First-principles data

| crystal | symmetry | theory | bulk modulus B [GPa] |
|---|---|---|---|
| BaSnF4 | P4/nmm | r2SCAN+rVV10 | 36 |
| tetragonal Nb<sub>4</sub>NiP | P4/mcc | r²SCAN | 206 |